{"compound": "Ti4SrO8", "space_group": "R-3m", "system": "Zr_Ti center (site 1 of 2), sublattice concentration 1/8", "method": "r2SCAN+rVV10", "density of states within about 0.4 eV of the Fermi level [states/eV per atom]": 0.578}
{"compound": "AgTeF6", "space_group": "P-31c", "method": "r2SCAN", "density of states within about 0.4 eV of the Fermi level [states/eV per atom]": 0.210}
{"compound": "ZnIr2Fe", "space_group": "P4/mmm", "system": "Mn_Ir center, sublattice concentration 1/16", "method": "PBEsol", "density of states within about 0.4 eV of the Fermi level [states/eV per atom]": 0.905, "spin polarisation near the Fermi level [%]": -0.44, "largest spin moment on one atom [μB]": 3.028}
{"compound": "AuCu2Zn", "space_group": "P4/mmm", "system": "Ga substituting for Zn, 1 in 8", "method": "PBEsol", "density of states within about 0.4 eV of the Fermi level [states/eV per atom]": 0.310}
{"compound": "Al4NiPtIr2", "space_group": "P4mm", "system": "Zn_Ir center (8-fold site), sublattice concentration 1/8", "method": "LDA", "density of states within about 0.4 eV of the Fermi level [states/eV per atom]": 0.305}
{"compound": "ScSbS2", "space_group": "C2/c", "method": "LDA", "density of states within about 0.4 eV of the Fermi level [states/eV per atom]": 0.188}
{"compound": "ordered YTe0.5Se0.5", "space_group": "P4mm", "system": "Cl_Te center, sublattice concentration 1/8", "method": "r2SCAN", "density of states within about 0.4 eV of the Fermi level [states/eV per atom]": 0.473}
{"compound": "CoHfGe2", "space_group": "P4/nmm", "system": "Sc_Hf center, sublattice concentration 1/8", "method": "HSE06", "density of states within about 0.4 eV of the Fermi level [states/eV per atom]": 0.302}
{"compound": "Bi2Sc2Sr2S", "space_group": "I4/mmm", "system": "neutral V_Sc center, 35-atom supercell", "method": "r2SCAN+SOC", "density of states within about 0.4 eV of the Fermi level [states/eV per atom]": 0.774}
{"compound": "Y3Si", "space_group": "Pnma", "system": "neutral V_Y center (14-fold site), 32-atom supercell", "method": "HSE06", "density of states within about 0.4 eV of the Fermi level [states/eV per atom]": 0.898}
{"compound": "BiNiLa", "space_group": "P63/mmc", "system": "Sb_Bi center, sublattice concentration 1/12", "method": "PBEsol", "density of states within about 0.4 eV of the Fermi level [states/eV per atom]": 0.555}
{"compound": "Y2CaTe3", "space_group": "P-3m1", "system": "I_Te center (next to 3 Ca and 3 Y), sublattice concentration 1/27", "method": "HSE06", "density of states within about 0.4 eV of the Fermi level [states/eV per atom]": 0.333}
{"compound": "RuMoNb2", "space_group": "Fm-3m", "system": "Pb_Mo center, sublattice concentration 1/8", "method": "PBEsol", "density of states within about 0.4 eV of the Fermi level [states/eV per atom]": 0.636}
{"compound": "Ni3Co6MoTi2", "space_group": "R3m", "system": "neutral Ni_Co center (next to 6 Co, 1 Mo, 2 Ni and 3 Ti), 36-atom supercell", "method": "PBEsol", "density of states within about 0.4 eV of the Fermi level [states/eV per atom]": 0.948, "spin polarisation near the Fermi level [%]": -4.11, "largest spin moment on one atom [μB]": 0.134}
{"compound": "Ag2Zr", "space_group": "I4/mmm", "method": "HSE06", "density of states within about 0.4 eV of the Fermi level [states/eV per atom]": 0.380}
{"compound": "V7Co", "space_group": "Im-3m", "system": "Mo substituting for V (next to 8 V), 1 in 28", "method": "PBEsol", "density of states within about 0.4 eV of the Fermi level [states/eV per atom]": 1.237}
{"compound": "Sn2Zn3Au2", "space_group": "P63/mmc", "system": "In_Sn center, sublattice concentration 1/12", "method": "MS0", "density of states within about 0.4 eV of the Fermi level [states/eV per atom]": 0.294}
{"compound": "AgCu2Y3", "space_group": "P4/mmm", "method": "WC", "density of states within about 0.4 eV of the Fermi level [states/eV per atom]": 0.734}
{"compound": "GaMo2B", "space_group": "P63/mmc", "system": "neutral V_Mo center, 32-atom supercell", "method": "mBEEF", "density of states within about 0.4 eV of the Fermi level [states/eV per atom]": 0.420}
{"compound": "Gd4Sb3", "space_group": "I-43d", "system": "Sn_Sb center, sublattice concentration 1/12", "method": "HSE06", "density of states within about 0.4 eV of the Fermi level [states/eV per atom]": 0.296, "spin polarisation near the Fermi level [%]": 87.62, "net spin moment of the cell [μB]": 123, "largest spin moment on one atom [μB]": 7.448}
{"compound": "Y4O", "space_group": "Pm-3m", "system": "neutral V_Y center (14-fold site), 35-atom supercell", "method": "r2SCAN", "density of states within about 0.4 eV of the Fermi level [states/eV per atom]": 1.077}
{"compound": "PdTi8Si2Sb4", "space_group": "C2", "system": "neutral O_i center, 30-atom supercell", "method": "r2SCAN", "density of states within about 0.4 eV of the Fermi level [states/eV per atom]": 0.720}
{"compound": "Mg2MnAu9", "space_group": "P4/mmm", "system": "neutral Au vacancy (site 2 of 4), 24-atom cell", "method": "PBEsol", "density of states within about 0.4 eV of the Fermi level [states/eV per atom]": 0.367, "spin polarisation near the Fermi level [%]": -20.28, "net spin moment of the cell [μB]": 9.041, "largest spin moment on one atom [μB]": 4.226}
{"compound": "TaVSn2Se8", "space_group": "P-1", "method": "HSE06+D3(BJ)", "remark": "doubtful: the average over energy may be far from the value at the Fermi level itself, and can even change the other way", "density of states within about 0.4 eV of the Fermi level [states/eV per atom]": 0.114}
{"compound": "Cu9Ag2Ca", "space_group": "C2/m", "system": "neutral V_Cu center (site 3 of 3), 36-atom supercell", "method": "HSEsol", "density of states within about 0.4 eV of the Fermi level [states/eV per atom]": 0.259}
{"compound": "Ag15InSn4", "space_group": "P4/mmm", "method": "vdW-DF3-opt1", "remark": "doubtful", "density of states within about 0.4 eV of the Fermi level [states/eV per atom]": 0.335}
{"compound": "cubic Laves phase Cr2Ti", "method": "r2SCAN+SOC", "density of states within about 0.4 eV of the Fermi level [states/eV per atom]": 0.587}
{"compound": "L12 Ir3Ti", "space_group": "Pm-3m", "system": "In_Ti center, sublattice concentration 1/8", "method": "PBEsol", "density of states within about 0.4 eV of the Fermi level [states/eV per atom]": 0.758}
{"compound": "Ni3Zr2Hf2As8", "space_group": "P-4m2", "system": "Pb_As center (site 4 of 4), 12.5% Pb-doped", "method": "HSE06", "density of states within about 0.4 eV of the Fermi level [states/eV per atom]": 0.349}
{"compound": "Al2V3C", "space_group": "P4132", "method": "LDA", "density of states within about 0.4 eV of the Fermi level [states/eV per atom]": 0.553}
{"compound": "Rh3In", "space_group": "I4/mmm", "system": "Ni substituting for Rh (site 2 of 2), 6.67% Ni", "method": "N12", "density of states within about 0.4 eV of the Fermi level [states/eV per atom]": 1.096}
{"compound": "Ir4Mg2SrSi4", "space_group": "I-42m", "system": "neutral V_Mg center, 33-atom supercell", "method": "HSE06", "density of states within about 0.4 eV of the Fermi level [states/eV per atom]": 0.317}